First-principles data

1. Co$_5$Ti(100) surface [Cmmm, no. 65], 5.2 Å thick: BEEF-vdW (remark: doubtful) mean density of states in a window of roughly ±0.2 eV centred on E$_F$ 1.414 states/eV per atom, spin polarisation in the vicinity of the Fermi level -62.57 %, maximum site-projected spin moment 1.749 μB
2. HfZrO4 [I41md], neutral O vacancy (site 2 of 5), 48-atom cell: r²SCAN largest displacement of a host atom 0.088 angstrom
3. anti-ReO3 Cu$_3$N, F substitutional on N, 1 in every 8 substituted: r²SCAN (remark: doubtful: two programs disagree under PBEsol) substitutional energy -1.81 eV
4. Te$_8$Ti$_3$V [R-3m, no. 166], ultrathin sheet, 2 monolayers: HSE06+D3(BJ) (remark: doubtful: the cells may be in different spin or electronic states, so their differences needn't come from the stated change) magnetic moment per atom 0.16 μB per atom